Crystal, Space group, System, Theory, Remark, Energy of substitution [eV]
Pd7ZnSb2As2, "C2/m, monoclinic", "Al on the Zn site, 1 in 4", PET-OMat-S (machine-learned potential), -, -1.17
monoclinic wolframite scandium orthoniobate, -, "S on the O site (next to 1 Nb and 2 Sc), 1 in 16", MACE-MPA-0 (machine-learned potential), -, 4.37
NaInTiF6, "P312, trigonal", "Cl on the F site, 1 in 18", SevenNet-0 (machine-learned potential), -, 2.06
AgCu7, "Fmmm, orthorhombic", "Au on the Ag site, 1 in 4", r²SCAN+SOC, doubtful: it includes the strain energy of another functional's geometry, -0.58
Ba2IrCuO6, Fm-3m, "Ni substituting for Cu, 1 in 4", PBEsol, doubtful, -0.62
LaCuO3, Ama2, "Nd substituting for La, 1 in 6", PBEsol, -, -0.05
HgZn2S3, "R3, rhombohedral", "Te on the S site (site 2 of 4), 1 in 24", PET-OMAD-S (machine-learned potential), -, 0.78
Cu2HgGeS3Se, "Cm, monoclinic", "Te on the Se site, 1 in 4", HSE06, -, 0.52
Mg2Cd2ZnS5, Imm2, "As substituting for S (site 5 of 5), 1 in 15", r2SCAN, -, 3.08
In3AlSe6, Cm, "Bi substituting for Se (site 2 of 6), 1 in 18", LDA, doubtful: it includes the strain energy of another functional's geometry, 1.25
epsilon-FeSi-type nickel monosilicide, -, "Al on the Si site, 1 in 16", LDA, doubtful: it includes the strain energy of another functional's geometry, -1.06
V6WGe, Pm-3, "Mo substituting for W, 1 in 4", PET-OMat-S (machine-learned potential), -, 0.04